When the Σ19 (32-50)[0001] symmetric tilt grain boundary in hcp Ru is calculated with RPBE (remark: the same calculation in r2SCAN missed its lab check; a lower structure may exist), the grain boundary energy is 1.511 J/m².
When the reaction O-H* + MoCl5 → O-MoCl4* + HCl at a full inhibitor layer of bis(dimethylamino)dimethylsilane (bound by SiMe2(NMe2)2 + 2 H* → SiC4H13N* + C2H7N; 2.0 per nm²), less one molecule per cell, on amorphous WO3 surface bearing 4.1 OH groups per square nanometer, a model of the native oxide on W metal (cell footprint 1.46 nm²) is calculated with HSE06-D3(BJ)//r2SCAN+rVV10 (remark: not checked against measurements; a structure isn't fully relaxed; from a constrained structure, not a true saddle; one patch of a glass that a learned potential made), the transition-state energy (relative to the separated reactants) is -1.83 eV, the activation barrier (from the adsorbed state) is 0.03 eV and the shift of the transition-state energy by the inhibitor (inhibited less uninhibited surface, each at its best site) is -1.58 eV.
When a surface Ti atom (bonded to 7 Si, and to N and Ta of the adsorbate; 0.1 Å above the adsorbate-free surface's top heavy atom) beside reacted Ta(NtBu)(NEt2)3 (split into C12H29N3Ta (on Si and Ti) and C4H10N (on Si and Ti)) on bare (001) surface of C54-TiSi2 (areal coverage of 0.64 per square nanometer) is calculated with PBEsol ΔSCF on r2SCAN+rVV10 geometries (remark: its lab check passed, but had no case like this; the thin slab distorts; the surface is metastable, as it has a lower form; its calibration, in a metal, may not carry over; other products may be lower), the core-level Ti 2p3/2 binding energy (from the Fermi level, calibrated to one measured line) is 453.88 eV.
We ran harmonic transition-state theory on r2SCAN+rVV10//rev-vdW-DF2 on the reaction CH3CH(CH3)NC(CH3)(O)NCH(CH3)CH3* → iPr-amd* + O* on Cu(111) (iPr-amd: N,N'-diisopropylacetamidinate) (remark: the same calculation in rev-vdW-DF2 missed its lab check on barriers) and found that its log10 of the forward rate constant in s⁻¹ (200 °C) is 12.3, its log10 of the forward rate constant in s⁻¹ (300 °C) is 12.4, its log10 of the forward rate constant in s⁻¹ (400 °C) is 12.4 and its log10 of the backward rate constant in s⁻¹ (300 °C, per site at unit coverages) is -0.5.